Simulation summary

AlN (P63mc), ordered alloy with Y on 1 of 8 Al sites, wurtzite structure, neutral Al7YN8 cell of symmetry P3m1, in tension along [0001], other stresses relaxed; DFT (r2SCAN); shortest interatomic distance d(Al–N) at the highest stress for pairs that were neighbours before straining: 1.88 Å; d_max(Al–N) at peak stress over pairs that are neighbors at zero strain: 2.32 Å; shortest interatomic distance d(Y–N) at the highest stress for pairs that were neighbours before straining: 2.18 Å; d_max(Y–N) at peak stress over pairs that are neighbors at zero strain: 2.34 Å